Computed values

## Ag2PdCl6 (P-31m)
the learned potential PET-MAD results
ΔE from this crystal to the lowest-energy alternative found by structure search: -24 meV atom⁻¹